DFT results

## hexagonal AlHfPt (P-62m)
PBEsol + spin-orbit coupling results
relative increase in electrical resistivity with temperature at 300 K: 0.35 % per K
specific electrical resistance at 77 K: 21 μΩ cm
8 nm wire resistivity at 300 K along the best of three axes: 47 μΩ cm
current-weighted electron mean free path at 300 K: 2.5 nm
Drude relaxation time at 300 K: 5.8 fs
electronic thermal conductivity LσT at 300 K (Wiedemann–Franz): 7.5 W/m-K

## hexagonal Mg2Tl (P-62m)
r2SCAN results
relative increase in electrical resistivity with temperature at 300 K: 0.35 % per K
specific electrical resistance at 77 K: 4.6 μΩ cm
8 nm wire resistivity at 300 K along the best of three axes: 19 μΩ cm
current-weighted electron mean free path at 300 K: 7.5 nm
Drude relaxation time at 300 K: 8.0 fs
electronic thermal conductivity LσT at 300 K (Wiedemann–Franz): 33 W/m-K

## tetragonal CaIrSi3 (I4mm)
PBEsol + spin-orbit coupling results
relative increase in electrical resistivity with temperature at 300 K: 0.38 % per K
specific electrical resistance at 77 K: 4.1 μΩ cm
8 nm wire resistivity at 300 K along the best of three axes: 40 μΩ cm
current-weighted electron mean free path at 300 K: 5.5 nm
Drude relaxation time at 300 K: 8.3 fs
electronic thermal conductivity LσT at 300 K (Wiedemann–Franz): 23 W/m-K

## ε-Ag3Sn (Pmmn)
PBEsol + spin-orbit coupling results
relative increase in electrical resistivity with temperature at 300 K: 0.34 % per K
specific electrical resistance at 77 K: 1.9 μΩ cm
8 nm wire resistivity at 300 K along the best of three axes: 19 μΩ cm
current-weighted electron mean free path at 300 K: 14 nm
Drude relaxation time at 300 K: 13 fs
electronic thermal conductivity LσT at 300 K (Wiedemann–Franz): 81 W/m-K

## rhombohedral C2N2NbZr3 (R-3m)
r2SCAN results
relative increase in electrical resistivity with temperature at 300 K: 0.44 % per K
specific electrical resistance at 77 K: 2.1 μΩ cm
8 nm wire resistivity at 300 K along the best of three axes: 33 μΩ cm
current-weighted electron mean free path at 300 K: 4.7 nm
Drude relaxation time at 300 K: 5.6 fs
electronic thermal conductivity LσT at 300 K (Wiedemann–Franz): 32 W/m-K

## orthorhombic AuY2 (Pnma)
PBEsol + spin-orbit coupling results
relative increase in electrical resistivity with temperature at 300 K: 0.35 % per K
specific electrical resistance at 77 K: 21 μΩ cm
8 nm wire resistivity at 300 K along the best of three axes: 110 μΩ cm
current-weighted electron mean free path at 300 K: 2.8 nm
Drude relaxation time at 300 K: 9.5 fs
electronic thermal conductivity LσT at 300 K (Wiedemann–Franz): 7.0 W/m-K

## orthorhombic MgPdSr (Pnma)
r2SCAN results
relative increase in electrical resistivity with temperature at 300 K: 0.35 % per K
specific electrical resistance at 77 K: 2.5 μΩ cm
8 nm wire resistivity at 300 K along the best of three axes: 23 μΩ cm
current-weighted electron mean free path at 300 K: 15 nm
Drude relaxation time at 300 K: 23 fs
electronic thermal conductivity LσT at 300 K (Wiedemann–Franz): 53 W/m-K

## hexagonal BaGeZn (P63/mmc)
r2SCAN results
relative increase in electrical resistivity with temperature at 300 K: 0.35 % per K
specific electrical resistance at 77 K: 13 μΩ cm
current-weighted electron mean free path at 300 K: 11 nm
Drude relaxation time at 300 K: 21 fs
electronic thermal conductivity LσT at 300 K (Wiedemann–Franz): 11 W/m-K
plasma frequency: 1.9 eV

## tetragonal AuBaGe3 (I4mm)
PBEsol + spin-orbit coupling results
relative increase in electrical resistivity with temperature at 300 K: 0.35 % per K
specific electrical resistance at 77 K: 3.3 μΩ cm
8 nm wire resistivity at 300 K along the best of three axes: 28 μΩ cm
current-weighted electron mean free path at 300 K: 11 nm
Drude relaxation time at 300 K: 11 fs
electronic thermal conductivity LσT at 300 K (Wiedemann–Franz): 39 W/m-K

## tetragonal tungsten disilicide
PBEsol + spin-orbit coupling results
relative increase in electrical resistivity with temperature at 300 K: 0.41 % per K
specific electrical resistance at 77 K: 1.1 μΩ cm
8 nm wire resistivity at 300 K along the best of three axes: 25 μΩ cm
current-weighted electron mean free path at 300 K: 45 nm
Drude relaxation time at 300 K: 60 fs
electronic thermal conductivity LσT at 300 K (Wiedemann–Franz): 66 W/m-K

## tetragonal AlGa3Pd4Sr2 (P-4m2)
r2SCAN results
relative increase in electrical resistivity with temperature at 300 K: 0.35 % per K
specific electrical resistance at 77 K: 6.1 μΩ cm
8 nm wire resistivity at 300 K along the best of three axes: 38 μΩ cm
current-weighted electron mean free path at 300 K: 5.2 nm
Drude relaxation time at 300 K: 6.9 fs
electronic thermal conductivity LσT at 300 K (Wiedemann–Franz): 25 W/m-K

## orthorhombic Ag4Ge4Y3 (Immm)
r2SCAN results
relative increase in electrical resistivity with temperature at 300 K: 0.35 % per K
specific electrical resistance at 77 K: 6.3 μΩ cm
8 nm wire resistivity at 300 K along the best of three axes: 40 μΩ cm
current-weighted electron mean free path at 300 K: 11 nm
Drude relaxation time at 300 K: 16 fs
electronic thermal conductivity LσT at 300 K (Wiedemann–Franz): 22 W/m-K

## tetragonal HfTe4 (P4/mcc)
PBEsol + spin-orbit coupling results
relative increase in electrical resistivity with temperature at 300 K: 0.34 % per K
specific electrical resistance at 77 K: 13 μΩ cm
8 nm wire resistivity at 300 K along the best of three axes: 80 μΩ cm
current-weighted electron mean free path at 300 K: 8.0 nm
Drude relaxation time at 300 K: 15 fs
electronic thermal conductivity LσT at 300 K (Wiedemann–Franz): 11 W/m-K

## LaPdP (P63/mmc)
r2SCAN results
relative increase in electrical resistivity with temperature at 300 K: 0.36 % per K
specific electrical resistance at 77 K: 10 μΩ cm
8 nm wire resistivity at 300 K along the best of three axes: 100 μΩ cm
current-weighted electron mean free path at 300 K: 13 nm
Drude relaxation time at 300 K: 26 fs
electronic thermal conductivity LσT at 300 K (Wiedemann–Franz): 11 W/m-K

## MoNi3 (Pmmn)
r2SCAN results
relative increase in electrical resistivity with temperature at 300 K: 0.38 % per K
specific electrical resistance at 77 K: 2.4 μΩ cm
8 nm wire resistivity at 300 K along the best of three axes: 13 μΩ cm
current-weighted electron mean free path at 300 K: 5.5 nm
Drude relaxation time at 300 K: 15 fs
electronic thermal conductivity LσT at 300 K (Wiedemann–Franz): 34 W/m-K

## cubic RhSbSc (F-43m)
PBEsol + spin-orbit coupling results
relative increase in electrical resistivity with temperature at 300 K: 0.36 % per K
specific electrical resistance at 77 K: 4.5 μΩ cm
8 nm wire resistivity at 300 K along the best of three axes: 45 μΩ cm
current-weighted electron mean free path at 300 K: 4.5 nm
Drude relaxation time at 300 K: 9.4 fs
electronic thermal conductivity LσT at 300 K (Wiedemann–Franz): 25 W/m-K

## orthorhombic NdRe4Si2 (Pnnm)
PBEsol results
relative increase in electrical resistivity with temperature at 300 K: 0.36 % per K
specific electrical resistance at 77 K: 10 μΩ cm
8 nm wire resistivity at 300 K along the best of three axes: 31 μΩ cm
current-weighted electron mean free path at 300 K: 3.7 nm
Drude relaxation time at 300 K: 11 fs
electronic thermal conductivity LσT at 300 K (Wiedemann–Franz): 11 W/m-K

## cubic Ga2Ni6Y3 (Im-3m)
r2SCAN results
relative increase in electrical resistivity with temperature at 300 K: 0.36 % per K
specific electrical resistance at 77 K: 16 μΩ cm
8 nm wire resistivity at 300 K along the best of three axes: 140 μΩ cm
current-weighted electron mean free path at 300 K: 3.5 nm
Drude relaxation time at 300 K: 11 fs
electronic thermal conductivity LσT at 300 K (Wiedemann–Franz): 7.4 W/m-K

## cubic SiTc (P213)
r2SCAN results
relative increase in electrical resistivity with temperature at 300 K: 0.38 % per K
specific electrical resistance at 77 K: 8.5 μΩ cm
8 nm wire resistivity at 300 K along the best of three axes: 86 μΩ cm
current-weighted electron mean free path at 300 K: 2.4 nm
Drude relaxation time at 300 K: 7.1 fs
electronic thermal conductivity LσT at 300 K (Wiedemann–Franz): 11 W/m-K

## C15 CaPt2 (Fd-3m)
PBEsol + spin-orbit coupling results
relative increase in electrical resistivity with temperature at 300 K: 0.35 % per K
specific electrical resistance at 77 K: 6.2 μΩ cm
8 nm wire resistivity at 300 K along the best of three axes: 50 μΩ cm
current-weighted electron mean free path at 300 K: 4.8 nm
Drude relaxation time at 300 K: 8.8 fs
electronic thermal conductivity LσT at 300 K (Wiedemann–Franz): 23 W/m-K

## B1 thorium monoarsenide
PBEsol + spin-orbit coupling results
relative increase in electrical resistivity with temperature at 300 K: 0.35 % per K
specific electrical resistance at 77 K: 2.7 μΩ cm
8 nm wire resistivity at 300 K along the best of three axes: 24 μΩ cm
current-weighted electron mean free path at 300 K: 8.8 nm
Drude relaxation time at 300 K: 12 fs
electronic thermal conductivity LσT at 300 K (Wiedemann–Franz): 50 W/m-K

## hexagonal Cu6GaZn (P-6m2)
r2SCAN results
relative increase in electrical resistivity with temperature at 300 K: 0.36 % per K
specific electrical resistance at 77 K: 0.71 μΩ cm
8 nm wire resistivity at 300 K along the best of three axes: 11 μΩ cm
current-weighted electron mean free path at 300 K: 21 nm
Drude relaxation time at 300 K: 18 fs
electronic thermal conductivity LσT at 300 K (Wiedemann–Franz): 160 W/m-K

## tetragonal HfNTa (P4/nmm)
PBEsol + spin-orbit coupling results
relative increase in electrical resistivity with temperature at 300 K: 0.40 % per K
specific electrical resistance at 77 K: 3.3 μΩ cm
8 nm wire resistivity at 300 K along the best of three axes: 34 μΩ cm
current-weighted electron mean free path at 300 K: 5.8 nm
Drude relaxation time at 300 K: 8.2 fs
electronic thermal conductivity LσT at 300 K (Wiedemann–Franz): 31 W/m-K

## half-Heusler MgPtSb
PBEsol + spin-orbit coupling results
relative increase in electrical resistivity with temperature at 300 K: 0.35 % per K
specific electrical resistance at 77 K: 2.4 μΩ cm
8 nm wire resistivity at 300 K along the best of three axes: 25 μΩ cm
current-weighted electron mean free path at 300 K: 10 nm
Drude relaxation time at 300 K: 12 fs
electronic thermal conductivity LσT at 300 K (Wiedemann–Franz): 57 W/m-K

## Zr6Pd7Al16 (Fm-3m)
r2SCAN results
relative increase in electrical resistivity with temperature at 300 K: 0.36 % per K
specific electrical resistance at 77 K: 8.4 μΩ cm
current-weighted electron mean free path at 300 K: 8.8 nm
Drude relaxation time at 300 K: 14 fs
electronic thermal conductivity LσT at 300 K (Wiedemann–Franz): 15 W/m-K
plasma frequency: 2.7 eV

## rhombohedral AlCr3Nb2 (R-3m)
r2SCAN results
relative increase in electrical resistivity with temperature at 300 K: 0.39 % per K
specific electrical resistance at 77 K: 2.1 μΩ cm
8 nm wire resistivity at 300 K along the best of three axes: 30 μΩ cm
current-weighted electron mean free path at 300 K: 6.7 nm
Drude relaxation time at 300 K: 14 fs
electronic thermal conductivity LσT at 300 K (Wiedemann–Franz): 39 W/m-K

## tetragonal CaPt2Y (P4/mmm)
r2SCAN results
relative increase in electrical resistivity with temperature at 300 K: 0.34 % per K
specific electrical resistance at 77 K: 1.5 μΩ cm
8 nm wire resistivity at 300 K along the best of three axes: 13 μΩ cm
current-weighted electron mean free path at 300 K: 18 nm
Drude relaxation time at 300 K: 19 fs
electronic thermal conductivity LσT at 300 K (Wiedemann–Franz): 110 W/m-K

## ScSi (Pnma)
r2SCAN results
relative increase in electrical resistivity with temperature at 300 K: 0.41 % per K
specific electrical resistance at 77 K: 1.5 μΩ cm
8 nm wire resistivity at 300 K along the best of three axes: 15 μΩ cm
current-weighted electron mean free path at 300 K: 9.6 nm
Drude relaxation time at 300 K: 19 fs
electronic thermal conductivity LσT at 300 K (Wiedemann–Franz): 39 W/m-K

## L12 Pt3Zn (Pm-3m)
r2SCAN results
relative increase in electrical resistivity with temperature at 300 K: 0.35 % per K
specific electrical resistance at 77 K: 2.9 μΩ cm
8 nm wire resistivity at 300 K along the best of three axes: 23 μΩ cm
current-weighted electron mean free path at 300 K: 5.6 nm
Drude relaxation time at 300 K: 7.7 fs
electronic thermal conductivity LσT at 300 K (Wiedemann–Franz): 50 W/m-K

## SnTa3S6 (P63/mcm)
PBEsol + spin-orbit coupling results
relative increase in electrical resistivity with temperature at 300 K: 0.37 % per K
specific electrical resistance at 77 K: 8.4 μΩ cm
8 nm wire resistivity at 300 K along the best of three axes: 58 μΩ cm
current-weighted electron mean free path at 300 K: 6.7 nm
Drude relaxation time at 300 K: 16 fs
electronic thermal conductivity LσT at 300 K (Wiedemann–Franz): 13 W/m-K

## MgZrNi4 (F-43m)
r2SCAN results
relative increase in electrical resistivity with temperature at 300 K: 0.37 % per K
specific electrical resistance at 77 K: 3.3 μΩ cm
8 nm wire resistivity at 300 K along the best of three axes: 46 μΩ cm
current-weighted electron mean free path at 300 K: 9.2 nm
Drude relaxation time at 300 K: 28 fs
electronic thermal conductivity LσT at 300 K (Wiedemann–Franz): 31 W/m-K

## CaZn (Cmcm)
r2SCAN results
relative increase in electrical resistivity with temperature at 300 K: 0.35 % per K
specific electrical resistance at 77 K: 3.5 μΩ cm
8 nm wire resistivity at 300 K along the best of three axes: 17 μΩ cm
current-weighted electron mean free path at 300 K: 7.1 nm
Drude relaxation time at 300 K: 10 fs
electronic thermal conductivity LσT at 300 K (Wiedemann–Franz): 41 W/m-K